K<sub>2</sub>HSCl in P2<sub>1</sub>/m, No. 11 was studied in PET-MAD-S 1.6 (machine-learned potential), where its shear modulus (Hill average) equals 8.50 GPa, its Young's modulus (Hill average) equals 21.86 GPa, its Poisson's ratio (Hill average) equals 0.286, its longitudinal speed of sound in a polycrystal equals 3.916 km/s, its transverse speed of sound in a polycrystal equals 2.145 km/s and its elastic Debye temperature equals 239.2 K.
WNi<sub>3</sub>Pd in Cm, No. 8 was studied in SevenNet-0 (machine-learned potential) (remark: doubtful: it relaxed to a cell whose proportions differ from the given one's by over 8%), where its shear modulus (Hill average) equals 59.13 GPa, its Young's modulus (Hill average) equals 164.0 GPa, its highest zone-centre vibration of the computed cell equals 242.6 cm⁻¹, its energy of mixing from WPd4 and WNi4 in the I4/m structure equals 14.99 meV/atom, its Poisson's ratio (Hill average) equals 0.387 and its longitudinal speed of sound in a polycrystal equals 5.075 km/s.
Within rVV10, Ge2Sc2S2Te3 in R3m is found to have a shear modulus (Hill average) of 16.25 GPa, a Young's modulus (Hill average) of 43.40 GPa, an elastic constant C11 of 62.99 GPa, an elastic constant C12 of 37.37 GPa and an elastic constant C13 of 35.03 GPa.
TiCuZn in P4mm, No. 99 was studied in PET-OMat-S (machine-learned potential), where its shear modulus (Hill average) equals 31.83 GPa, its Young's modulus (Hill average) equals 86.63 GPa, its elastic constant C11 equals 112.2 GPa, its elastic constant C12 equals 98.99 GPa, its elastic constant C13 equals 95.52 GPa and its elastic constant C33 equals 132.3 GPa.
ZrZnGa2 in P4/mmm was studied in PET-OMat-S (machine-learned potential), where its shear modulus (Hill average) equals 55.02 GPa, its Young's modulus (Hill average) equals 139.0 GPa, its elastic constant C11 equals 166.5 GPa, its elastic constant C12 equals 62.59 GPa, its elastic constant C13 equals 57.83 GPa and its elastic constant C33 equals 190.9 GPa.
Within SevenNet-0 (machine-learned potential), Sc<sub>6</sub>Co<sub>3</sub>IrSn<sub>2</sub> in I4mm, No. 107 is found to have a shear modulus (Hill average) of 31.69 GPa, a Young's modulus (Hill average) of 86.44 GPa, a highest zone-centre vibration of the computed cell of 237.0 cm⁻¹, an energy of mixing from Sc3Ir2Sn and Sc3Co2Sn in the P4/mmm structure of -4.382 meV/atom, a Poisson's ratio (Hill average) of 0.364 and a longitudinal speed of sound in a polycrystal of 4.720 km/s.
Within GFN1-xTB (tight binding), ordered BeSe<sub>0.25</sub>Te<sub>0.75</sub> in P-4m2, No. 115 is found to have a shear modulus (Hill average) of 59.63 GPa, a Young's modulus (Hill average) of 145.4 GPa, an elastic constant C11 of 176.0 GPa, an elastic constant C12 of 24.14 GPa, an elastic constant C13 of 58.59 GPa and an elastic constant C33 of 142.2 GPa.
Within SevenNet-l3i5 (machine-learned potential), Sr<sub>2</sub>Li<sub>2</sub>SSeF<sub>2</sub> in P4mm, No. 99 is found to have a shear modulus (Hill average) of 28.62 GPa, a Young's modulus (Hill average) of 72.60 GPa, an elastic constant C11 of 103.7 GPa, an elastic constant C12 of 22.49 GPa, an elastic constant C13 of 34.68 GPa and an elastic constant C33 of 79.84 GPa.
As measured, AlPO4 (α-quartz type, P3121) has a shear modulus of 33.02 GPa (298 K, Hill average from single-crystal constants, ultrasonic pulse), a Poisson's ratio of 0.09 (298 K, Hill average from single-crystal constants, ultrasonic pulse), a longitudinal speed of sound of 5.29 km/s (298 K, Hill average from single-crystal constants, ultrasonic pulse) and a transverse speed of sound of 3.55 km/s (298 K, Hill average from single-crystal constants, ultrasonic pulse). AlPO<sub>4</sub> in Cmcm, No. 63 was studied in r2SCAN, where its shear modulus (Hill average) equals 105.7 GPa, its Young's modulus (Hill average) equals 252.5 GPa, its Poisson's ratio (Hill average) equals 0.194, its longitudinal speed of sound in a polycrystal equals 8.909 km/s and its transverse speed of sound in a polycrystal equals 5.487 km/s.
Within PET-MAD-S 1.6+D3(BJ) (machine-learned potential), AlSnRbF6 in P1, #1 (remark: doubtful) is found to have a shear modulus (Hill average) of 15.37 GPa, a Young's modulus (Hill average) of 38.51 GPa, a Poisson's ratio (Hill average) of 0.253, a longitudinal speed of sound in a polycrystal of 3.314 km/s, a transverse speed of sound in a polycrystal of 1.907 km/s and an elastic Debye temperature of 255.3 K.
Within MACE-MPA-0 (machine-learned potential), NbVMo2 in Fm-3m is found to have a shear modulus (Hill average) of 66.29 GPa, a Young's modulus (Hill average) of 182.7 GPa, an elastic constant C11 of 458.4 GPa, an elastic constant C12 of 144.6 GPa, an elastic constant C44 of 33.96 GPa and a Poisson's ratio (Hill average) of 0.378.
Ga<sub>3</sub>PAsSb in P3m1, No. 156 was studied in PET-MAD-S 1.6 (machine-learned potential), where its shear modulus (Hill average) equals 38.43 GPa, its Young's modulus (Hill average) equals 95.50 GPa, its elastic constant C11 equals 116.1 GPa, its elastic constant C12 equals 35.68 GPa, its elastic constant C13 equals 29.90 GPa and its elastic constant C33 equals 133.9 GPa.
MnCoNi<sub>10</sub> in C2/m, No. 12 was studied in PET-OMat-S (machine-learned potential), where its shear modulus (Hill average) equals 92.49 GPa, its Young's modulus (Hill average) equals 237.8 GPa, its highest zone-centre vibration of the computed cell equals 298.6 cm⁻¹, its energy of mixing from MnNi5 and CoNi5 in the Cmmm structure equals -1.296 meV/atom, its Poisson's ratio (Hill average) equals 0.285 and its longitudinal speed of sound in a polycrystal equals 5.895 km/s.
Within SevenNet-0 (machine-learned potential), Pd7PtIn4 in P-1 is found to have a shear modulus (Hill average) of 25.22 GPa, a Young's modulus (Hill average) of 71.27 GPa, a highest zone-centre vibration of the computed cell of 173.2 cm⁻¹, an energy of mixing from Pd2In and Pt2In in the C2/m structure of -2.355 meV/atom, a Poisson's ratio (Hill average) of 0.413 and a longitudinal speed of sound in a polycrystal of 3.878 km/s.
Within MACE-MPA-0 (machine-learned potential), AgMnSe2 in I-42d (remark: not the ground state) is found to have a shear modulus (Hill average) of 9.24 GPa, a Young's modulus (Hill average) of 26.21 GPa, a Poisson's ratio (Hill average) of 0.419, a longitudinal speed of sound in a polycrystal of 3.579 km/s, a transverse speed of sound in a polycrystal of 1.337 km/s and an elastic Debye temperature of 152.9 K.
RbMgSbCl6 in P312 was studied in PET-OMAD-S+D3(BJ) (machine-learned potential), where its shear modulus (Hill average) equals 5.88 GPa, its Young's modulus (Hill average) equals 15.92 GPa, its elastic constant C11 equals 35.77 GPa, its elastic constant C12 equals 24.92 GPa, its elastic constant C13 equals 14.64 GPa and its elastic constant C33 equals 14.78 GPa.
ordered In<sub>0.25</sub>Al<sub>0.75</sub>P<sub>0.75</sub>As<sub>0.25</sub> in Pmm2, No. 25 was studied in r2SCAN, where its shear modulus (Hill average) equals 45.28 GPa, its Young's modulus (Hill average) equals 114.5 GPa, its Poisson's ratio (Hill average) equals 0.265, its Vickers hardness (empirical estimate) equals 6.837 GPa and its longitudinal speed of sound in a polycrystal equals 6.465 km/s.
Within MACE-MPA-0 (machine-learned potential), CoAg<sub>7</sub> in I4/mmm, No. 139 (remark: not the ground state) is found to have a shear modulus (Hill average) of 28.98 GPa, a Young's modulus (Hill average) of 78.43 GPa, an elastic constant C11 of 109.7 GPa, an elastic constant C12 of 81.29 GPa, an elastic constant C13 of 77.92 GPa and an elastic constant C33 of 107.2 GPa.
Sc<sub>6</sub>Tl<sub>2</sub>InS<sub>3</sub> in C2/m, No. 12 was studied in MACE-MPA-0 (machine-learned potential), where its shear modulus (Hill average) equals 40.16 GPa, its Young's modulus (Hill average) equals 101.5 GPa, its Poisson's ratio (Hill average) equals 0.264, its longitudinal speed of sound in a polycrystal equals 4.645 km/s, its transverse speed of sound in a polycrystal equals 2.631 km/s and its elastic Debye temperature equals 314.6 K.
Within PBEsol, Cu<sub>2</sub>CdTiS<sub>4</sub> in I-42m, No. 121 is found to have a shear modulus (Hill average) of 18.43 GPa, a Young's modulus (Hill average) of 51.48 GPa, an elastic constant C11 of 100.4 GPa, an elastic constant C12 of 76.64 GPa and an elastic constant C13 of 73.06 GPa.
Ba<sub>2</sub>SrO<sub>3</sub> in Immm, No. 71 was studied in SevenNet-0 (machine-learned potential), where its shear modulus (Hill average) equals 33.50 GPa, its Young's modulus (Hill average) equals 86.29 GPa, its Poisson's ratio (Hill average) equals 0.288, its longitudinal speed of sound in a polycrystal equals 4.515 km/s, its transverse speed of sound in a polycrystal equals 2.465 km/s and its elastic Debye temperature equals 298.6 K.
Within SevenNet-l3i5+D3(BJ) (machine-learned potential), Zr<sub>2</sub>PtS<sub>3</sub>Se<sub>3</sub> in P3m1, No. 156 is found to have a shear modulus (Hill average) of 25.80 GPa, a Young's modulus (Hill average) of 66.44 GPa, an elastic constant C11 of 120.2 GPa, an elastic constant C12 of 41.26 GPa, an elastic constant C13 of 28.29 GPa and an elastic constant C33 of 62.27 GPa.
Within MACE-MPA-0 (machine-learned potential), NbW<sub>3</sub>Si<sub>8</sub> in Pmmm, No. 47 is found to have a shear modulus (Hill average) of 179.9 GPa, a Young's modulus (Hill average) of 442.9 GPa, a Poisson's ratio (Hill average) of 0.231, a longitudinal speed of sound in a polycrystal of 7.669 km/s, a transverse speed of sound in a polycrystal of 4.534 km/s and an elastic Debye temperature of 624.3 K.
ordered AlP<sub>0.8</sub>As<sub>0.2</sub> in I-4m2, No. 119 was studied in GFN1-xTB (tight binding), where its shear modulus (Hill average) equals 36.16 GPa, its Young's modulus (Hill average) equals 92.37 GPa, its elastic constant C11 equals 125.2 GPa, its elastic constant C12 equals 28.80 GPa, its elastic constant C13 equals 53.38 GPa and its elastic constant C33 equals 100.7 GPa.
Pt<sub>3</sub>Se<sub>4</sub>S<sub>2</sub> in C2/m, No. 12 was studied in rVV10, where its shear modulus (Hill average) equals 31.10 GPa, its Young's modulus (Hill average) equals 77.87 GPa, its highest zone-centre vibration of the computed cell equals 290.7 cm⁻¹ and its Poisson's ratio (Hill average) equals 0.252.
Within MACE-MPA-0 (machine-learned potential), Ag2SiS3 in Cmc21 is found to have a shear modulus (Hill average) of 13.26 GPa, a Young's modulus (Hill average) of 36.56 GPa, a Poisson's ratio (Hill average) of 0.378, a longitudinal speed of sound in a polycrystal of 3.987 km/s, a transverse speed of sound in a polycrystal of 1.764 km/s and an elastic Debye temperature of 211.3 K.
Zr3AlC in Pm-3m was studied in PET-MAD-S 1.6 (machine-learned potential), where its shear modulus (Hill average) equals 84.72 GPa, its Young's modulus (Hill average) equals 208.4 GPa, its elastic constant C11 equals 273.4 GPa, its elastic constant C12 equals 56.11 GPa, its elastic constant C44 equals 71.68 GPa and its Poisson's ratio (Hill average) equals 0.230.
MoCu2Al in P2/m was studied in SevenNet-l3i5 (machine-learned potential), where its shear modulus (Hill average) equals 48.52 GPa, its Young's modulus (Hill average) equals 131.0 GPa, its Poisson's ratio (Hill average) equals 0.350, its longitudinal speed of sound in a polycrystal equals 5.299 km/s, its transverse speed of sound in a polycrystal equals 2.546 km/s and its elastic Debye temperature equals 354.8 K.
Within BEEF-vdW, RbKAuBi in P2<sub>1</sub>/m, No. 11 is found to have a shear modulus (Hill average) of 5.81 GPa, a Young's modulus (Hill average) of 15.23 GPa, a Poisson's ratio (Hill average) of 0.312, a longitudinal speed of sound in a polycrystal of 1.978 km/s and a transverse speed of sound in a polycrystal of 1.035 km/s.
Cs<sub>2</sub>RbIrCl<sub>6</sub> in Fm-3m, No. 225 was studied in PBEsol, where its shear modulus (Hill average) equals 7.98 GPa, its Young's modulus (Hill average) equals 21.25 GPa, its elastic constant C11 equals 51.82 GPa, its elastic constant C12 equals 5.73 GPa and its elastic constant C44 equals 3.17 GPa.
ZrNbTiN<sub>3</sub> in P-3m1, No. 164 was studied in SevenNet-l3i5 (machine-learned potential), where its shear modulus (Hill average) equals 128.0 GPa, its Young's modulus (Hill average) equals 331.5 GPa, its elastic constant C11 equals 471.8 GPa, its elastic constant C12 equals 183.7 GPa, its elastic constant C13 equals 165.6 GPa and its elastic constant C33 equals 456.6 GPa.
Within PET-OMat-S (machine-learned potential), VRhGe in F-43m, No. 216 is found to have a shear modulus (Hill average) of 63.54 GPa, a Young's modulus (Hill average) of 169.2 GPa, an elastic constant C11 of 229.2 GPa, an elastic constant C12 of 136.3 GPa, an elastic constant C44 of 78.37 GPa and a Poisson's ratio (Hill average) of 0.331.